Computed values

crystal	system	method	remark	result
Al_3 supported on non-terminated Si(100) with a p(2×2) buckled-dimer structure	most favorable adsorption geometry found, cluster unreacted with the surface	DFT (PBEsol)	the same calculation in r2SCAN+rVV10 missed its lab check	energy per atom to break the cluster up completely into isolated adatoms on the surface 0.46 eV; ΔE for detaching one adatom to infinite separation on the surface 0.57 eV; formation energy per atom relative to the bulk metal -0.01 eV; cluster binding energy per atom with respect to atoms in vacuum (> 0 if bound) 3.82 eV
clean distorted cubic TaN(100) surface with an adsorbed Ta_4 cluster	most favorable adsorption geometry found, cluster unreacted with the surface	r²SCAN+rVV10	this method missed its lab check; rests on an intact structure that is metastable against reacting with the surface; the slab's magnetism may be an artefact; a soft, vacancy-free slab, unlike the real crystal	energy per atom to break the cluster up completely into isolated adatoms on the surface 1.69 eV; formation energy per atom relative to the bulk metal 1.52 eV; cluster binding energy per atom with respect to atoms in vacuum (> 0 if bound) 6.79 eV; dissociation energy into adsorbed 2-atom and 2-atom clusters 3.10 eV
3-atom Mo cluster on TiN(111), with a full layer of O in the places of the next N, and H on one O in three	most favorable adsorption geometry found, cluster unreacted with the surface	RPBE	the same calculation in r2SCAN+rVV10 missed its lab check; rests on an intact structure that is metastable against reacting with the surface; an idealized termination; the flat form isn't level	energy per atom to break the cluster up completely into isolated adatoms on the surface 1.35 eV; ΔE for detaching one adatom to infinite separation on the surface 1.95 eV; formation energy per atom relative to the bulk metal 3.15 eV; cluster binding energy per atom with respect to atoms in vacuum (> 0 if bound) 2.50 eV
Pd2 cluster adsorbed on monolayer MoS2	most favorable adsorption geometry found, cluster unreacted with the surface	DFT (PBEsol)	the same calculation in r2SCAN+rVV10 missed its lab check	energy per atom to break the cluster up completely into isolated adatoms on the surface 0.07 eV; ΔE for detaching one adatom to infinite separation on the surface 0.13 eV; formation energy per atom relative to the bulk metal 1.60 eV; cluster binding energy per atom with respect to atoms in vacuum (> 0 if bound) 2.85 eV
supported Ru2 cluster on CH3-modified SiO2(101) (α-cristobalite phase, Si-CH3 density 4.9 nm⁻²)	most favorable adsorption geometry found, cluster unreacted with the surface	r²SCAN+rVV10	this method missed its lab check; may include a change of the surface itself; rests on an intact structure that is metastable against reacting with the surface	energy per atom to break the cluster up completely into isolated adatoms on the surface 0.99 eV; ΔE for detaching one adatom to infinite separation on the surface 1.98 eV; formation energy per atom relative to the bulk metal 4.88 eV; cluster binding energy per atom with respect to atoms in vacuum (> 0 if bound) 1.79 eV
supported Ir_5 cluster on hydroxylated α-Al2O3(0001) at a bridging-OH density of 15.3 nm⁻²	most favorable adsorption geometry found, cluster unreacted with the surface	rev-vdW-DF2	the same calculation in r2SCAN+rVV10 missed its lab check	energy per atom to break the cluster up completely into isolated adatoms on the surface 2.87 eV; ΔE for detaching one adatom to infinite separation on the surface 3.36 eV; formation energy per atom relative to the bulk metal 3.26 eV; cluster binding energy per atom with respect to atoms in vacuum (> 0 if bound) 4.45 eV; dissociation energy into adsorbed 3-atom and 2-atom clusters 4.23 eV
Pt_n (n = 4) on O-precovered Ru(0001) (¼ ML O in hcp hollows, 2×2 periodicity)	most favorable adsorption geometry found, cluster unreacted with the surface	RPBE	the same calculation in r2SCAN+rVV10 missed its lab check; a larger cell may hold a lower, longer shape; rests on an intact structure that is metastable against reacting with the surface	energy per atom to break the cluster up completely into isolated adatoms on the surface 0.26 eV; ΔE for detaching one adatom to infinite separation on the surface 0.45 eV; formation energy per atom relative to the bulk metal 0.65 eV; cluster binding energy per atom with respect to atoms in vacuum (> 0 if bound) 4.18 eV; dissociation energy into adsorbed 2-atom and 2-atom clusters 0.92 eV